the •Si≡N3 defect near the interface of Si3N4 on polar-face Al0.25Ga0.75N (1.0 Å into the amorphous Si3N4 from interface 2, the N face, (000-1), of Al0.25Ga0.75N against Si3N4, total charge 0, reaction: Si-H + HF → Si-F + H2) was studied in r2SCAN + harmonic transition-state theory (remark: one path at one site in one model; only H's modes are counted; no tunnelling; not checked against measurements), where its H/D KIE for the forward step at 125 °C equals 2.2, its H/D KIE for the forward step at 400 °C equals 1.7, its ratio of reverse rate constants for H and D, k_r(H)/k_r(D), at 125 °C equals 2.1 and its ratio of reverse rate constants for H and D, k_r(H)/k_r(D), at 400 °C equals 2.0.
an O vacancy near the interface of amorphous HfO2 on monolayer MoS2 (3.1 Å into the amorphous HfO2 from interface 1, total charge +2, reaction: among the atoms of H in the O vacancy + H on a nearby anion, a step that breaks O-H and forms Hf-H, O-H and O-H) was studied in r2SCAN+rVV10 + harmonic transition-state theory (remark: one path at one site in one model; a more direct path may be much lower; only H's modes are counted, with one too many at the saddle; no tunnelling; not checked against measurements), where its H/D KIE for the forward step at 125 °C equals 1.8, its H/D KIE for the forward step at 400 °C equals 1.4, its ratio of reverse rate constants for H and D, k_r(H)/k_r(D), at 125 °C equals 1.1 and its ratio of reverse rate constants for H and D, k_r(H)/k_r(D), at 400 °C equals 1.0.
Within r2SCAN + harmonic transition-state theory, a Si dangling bond bonded back to two Si atoms and one O atom near the interface between SiO2 and Si(001), model 3 (0.7 Å into the Si from interface 2, total charge 0, reaction: Si-H + HF → Si-F + H2) (remark: one path at one site in one model; an end point may not be fully relaxed; only H's modes are counted; no tunnelling; not checked against measurements) is found to have a H/D KIE for the forward step at 125 °C of 3.1 and a H/D KIE for the forward step at 400 °C of 2.2.